Calculated properties

| formula | space group | method | result |
|---|---|---|---|
| Ba2O6PoTi | Fm-3m, no. 225 | r2SCAN+SOC | energy separation of the spin-split valence bands 0.00 meV; spin-splitting coefficient αVB 0.00 eV Å; conduction-electron spin splitting 0.00 meV; linear spin-splitting coefficient of the conduction band 0.00 eV Å |
| AuLiSe | Fddd, no. 70 | r2SCAN+SOC | energy separation of the spin-split valence bands 0.00 meV; spin-splitting coefficient αVB 0.00 eV Å; conduction-electron spin splitting 0.00 meV; linear spin-splitting coefficient of the conduction band 0.00 eV Å |
| BrHTeTh | R3m, no. 160 | r2SCAN+SOC | energy separation of the spin-split valence bands 270 meV; conduction-electron spin splitting 32 meV |
| F5HgSc | Immm, no. 71 | r2SCAN+SOC | energy separation of the spin-split valence bands 0.00 meV; spin-splitting coefficient αVB 0.00 eV Å; conduction-electron spin splitting 0.00 meV; linear spin-splitting coefficient of the conduction band 0.00 eV Å |
| In2SiF6 | Fmmm | r2SCAN+SOC | energy separation of the spin-split valence bands 0.00 meV; spin-splitting coefficient αVB 0.00 eV Å; conduction-electron spin splitting 0.00 meV; linear spin-splitting coefficient of the conduction band 0.00 eV Å |
| C9H9NO2 | P-1, no. 2 | r2SCAN+SOC | energy separation of the spin-split valence bands 0.00 meV; spin-splitting coefficient αVB 0.00 eV Å; conduction-electron spin splitting 0.00 meV; linear spin-splitting coefficient of the conduction band 0.00 eV Å |
| Bi6O8S | R-3, no. 148 | r2SCAN+SOC | energy separation of the spin-split valence bands 0.00 meV; spin-splitting coefficient αVB 0.00 eV Å; conduction-electron spin splitting 0.00 meV; linear spin-splitting coefficient of the conduction band 0.00 eV Å |
| alpha-RbN3 | I4/mcm | r2SCAN+SOC | energy separation of the spin-split valence bands 0.00 meV; spin-splitting coefficient αVB 0.00 eV Å; conduction-electron spin splitting 0.00 meV; linear spin-splitting coefficient of the conduction band 0.00 eV Å |
| CaGeHNaO4 | P21, no. 4 | r2SCAN+SOC | energy separation of the spin-split valence bands 0.00 meV; conduction-electron spin splitting 0.00 meV |
| lanthanum diselenide | P21/c, no. 14 | r2SCAN+SOC | energy separation of the spin-split valence bands 0.00 meV; spin-splitting coefficient αVB 0.00 eV Å; conduction-electron spin splitting 0.00 meV; linear spin-splitting coefficient of the conduction band 0.00 eV Å |
| O11S2V2 | P21/c, no. 14 | r2SCAN+SOC | energy separation of the spin-split valence bands 0.00 meV; spin-splitting coefficient αVB 0.00 eV Å; conduction-electron spin splitting 0.00 meV; linear spin-splitting coefficient of the conduction band 0.00 eV Å |
| F4MoO2Rb2 | Cmc21, no. 36 | r2SCAN+SOC | energy separation of the spin-split valence bands 0.00 meV; conduction-electron spin splitting 6 meV |
| BaAl4Te7 | Pc | r2SCAN+SOC | energy separation of the spin-split valence bands 15 meV; spin-splitting coefficient αVB 0.26 eV Å; conduction-electron spin splitting 0.00 meV; linear spin-splitting coefficient of the conduction band 0.30 eV Å |
| C10H10N4O6 | Fdd2 | r2SCAN+SOC | energy separation of the spin-split valence bands 0.00 meV; conduction-electron spin splitting 0.00 meV |
| C30H35N3O4 | P1, no. 1 | r2SCAN+SOC | energy separation of the spin-split valence bands 0.00 meV; conduction-electron spin splitting 0.00 meV |
| ordered BaSe0.75S0.25 | Cmmm, no. 65 | r2SCAN+SOC | energy separation of the spin-split valence bands 0.00 meV; spin-splitting coefficient αVB 0.00 eV Å; conduction-electron spin splitting 0.00 meV; linear spin-splitting coefficient of the conduction band 0.00 eV Å |
| In2STe2 | I41md, no. 109 | r2SCAN+SOC | energy separation of the spin-split valence bands 0.00 meV; spin-splitting coefficient αVB 0.07 eV Å; conduction-electron spin splitting 18 meV; linear spin-splitting coefficient of the conduction band 0.53 eV Å |
| C9H9ClO3 | P21 | r2SCAN+SOC | energy separation of the spin-split valence bands 0.00 meV; conduction-electron spin splitting 0.00 meV |
| C12H8CdN8 | C2/c, no. 15 | r2SCAN+SOC | energy separation of the spin-split valence bands 0.00 meV; spin-splitting coefficient αVB 0.00 eV Å; conduction-electron spin splitting 0.00 meV; linear spin-splitting coefficient of the conduction band 0.00 eV Å |
| RbLi2YCl6 | R-3 | r2SCAN+SOC | energy separation of the spin-split valence bands 0.00 meV; spin-splitting coefficient αVB 0.00 eV Å; conduction-electron spin splitting 0.00 meV; linear spin-splitting coefficient of the conduction band 0.00 eV Å |
| Ba2I2S | R-3m, no. 166 | r2SCAN+SOC | energy separation of the spin-split valence bands 0.00 meV; spin-splitting coefficient αVB 0.00 eV Å; conduction-electron spin splitting 0.00 meV; linear spin-splitting coefficient of the conduction band 0.00 eV Å |
| As3LaZn3 | P63/m, no. 176 | r2SCAN+SOC | energy separation of the spin-split valence bands 0.00 meV; spin-splitting coefficient αVB 0.00 eV Å; conduction-electron spin splitting 0.00 meV; linear spin-splitting coefficient of the conduction band 0.00 eV Å |
| Bi2Br7Cs | P-1, no. 2 | r2SCAN+SOC | energy separation of the spin-split valence bands 0.00 meV; spin-splitting coefficient αVB 0.00 eV Å; conduction-electron spin splitting 0.00 meV; linear spin-splitting coefficient of the conduction band 0.00 eV Å |
| AuCeKS3 | Cmcm, no. 63 | r2SCAN+SOC | energy separation of the spin-split valence bands 0.00 meV; spin-splitting coefficient αVB 0.00 eV Å; conduction-electron spin splitting 0.00 meV; linear spin-splitting coefficient of the conduction band 0.00 eV Å |